DFT results

| Crystal | Symmetry | System | Functional | Remark | E_vac − E_CBM [eV] | observed |
|---|---|---|---|---|---|---|
| Nb3SBr7 | P3m1, no. 156 | isolated sheet, 2 layers | HSE12s | doubtful | 5.89 | - |
| K2CdGeO4 | I-4, no. 82 | (100) face, 14.7 Å film | DFT-LDA | - | 3.88 | - |
| K2BaCd2Te4 | C2/m, no. 12 | (010) face, 9.2 Å film | HISS | - | 2.71 | - |
| alpha-Ga2O3 | R-3c | (11-20) surface, 7.5 Å film | GGA-PBEsol | - | 5.53 | Ga2O3 (C2/m): electron affinity 4 eV (approximate) |
| ZrSe2I2 | C2/m, no. 12 | isolated sheet, 1 layer | rVV10 | - | 4.57 | - |
| Pb2SnS2Te | P-3m1, no. 164 | (10-10) face, 7.4 Å film | HSE06 hybrid DFT | - | 3.67 | - |
| WSTe | Imm2 | sheet, 1 layer | TASK | - | 3.45 | - |
| silver antimony sulfide (AgSbS2) | Pnma, no. 62 | (100) face, 12.3 Å film | EV93 | - | 4.30 | - |
| FeBi2F8 | C2/m, no. 12 | (010) face, 11.0 Å film | r2SCAN meta-GGA | - | 3.24 | - |
| UPb2TeO8 | P21/c | (001) surface, 7.9 Å film | r2SCAN meta-GGA | - | 4.12 | - |
| LiSeAsS | Cm, no. 8 | (010) face, 10.6 Å film | optB88-vdW | - | 4.29 | - |
| B2NP | R3m, no. 160 | (11-20) face, 5.8 Å film | HSE06 hybrid DFT | - | 4.00 | - |
| MgY2HfO6 | P2_1/c, no. 14 | (010) face, 5.7 Å film | r2SCAN+D3(BJ) | - | 2.14 | - |
| ordered Hf0.8Zr0.2S1.6Te0.4 | - | Zr_Hf^0 defect (5-fold site) in a sheet, 30-atom cell | r2SCAN meta-GGA | - | 5.00 | - |
| InAl3As3Sb | Cm | (010) surface, 4.2 Å film | HSE06 hybrid DFT | - | 3.48 | - |
| In5AlAs6 | P31m, no. 157 | (10-10) face, 19.1 Å film | r2SCAN+D3(BJ) | - | 4.10 | - |
| dicopper tin trisulfide (Cu2SnS3) | Fdd2, no. 43 | (010) face, 17.1 Å film | r2SCAN+SOC | - | 4.84 | - |
| anticotunnite lithium oxide | - | (010) face, 6.2 Å film | optB88-vdW | - | 1.61 | - |
| InSbSe | Pm, no. 6 | isolated sheet, 1 layer | GAM | doubtful | 3.70 | - |
| MgV2O2F8 | - | Vac_F^0 defect (site 2 of 3) in a sheet, 26-atom cell | r2SCAN+D3(BJ)-ATM | doubtful | 6.58 | - |
| bismuth niobate (BiNbO4) | C2/c, no. 15 | (010) face, 5.6 Å film | DFT-LDA | - | 5.11 | - |
| Mo2RuTe4 | P-1, no. 2 | (001) face, 14.1 Å film | HSE06 hybrid DFT | - | 4.53 | - |
| calcium thiosilicate (Ca2SiS4) | Fddd, no. 70 | (010) face, 11.9 Å film | BLYP | - | 2.80 | - |
| Ba2SiO2S2 | P2_1/m, no. 11 | (010) face, 12.1 Å film | r2SCAN+D4 | - | 1.92 | - |
| Rb3AuSn4 | Pmmn, no. 59 | (100) face, 10.6 Å film | HSE06 hybrid DFT | - | 2.75 | - |
| SnTeS4 | C2/m, no. 12 | isolated sheet, 5 layers | SG4 | doubtful: the cell may not be fully relaxed | 5.05 | - |
| Sb2SSeTe | Cm, no. 8 | isolated sheet, 1 layer | DFT-LDA | doubtful | 5.02 | - |
| anti-K2NiF4-type K4OBr2 | - | (100) face, 12.8 Å film | vdW-DF2 | - | 2.51 | - |
| Ba2TiSe4 | I4/mmm, no. 139 | (100) face, 7.4 Å film | r2SCAN meta-GGA | doubtful: the cell's symmetry or starting geometry may have kept it from a lower structure | 4.15 | - |
| Hf3S3Se2Te | Cm | sheet, 1 layer | HSE06+D3 | - | 4.76 | - |
| LiBa2CuP2 | P-6m2, no. 187 | (11-20) face, 10.7 Å film | r2SCAN+D3(BJ) | - | 2.09 | - |
| MgZn2O3 | C222_1, no. 20 | (110) face, 12.9 Å film | PBEsol+D3(BJ) | - | 4.78 | - |